First-principles data

ordered Hf0.5Zr0.5O2 (space group Pmn21)
functional: WC
remark: doubtful: it includes the strain energy of another functional's geometry
mixing energy relative to HfO2 and ZrO2 in the Pnma structure: -0.327 meV/atom

ordered Hf0.25Zr0.75O2 (space group Pm)
functional: WC
remark: doubtful: it includes the strain energy of another functional's geometry
mixing energy relative to HfO2 and ZrO2 in the Pnma structure: -0.106 meV/atom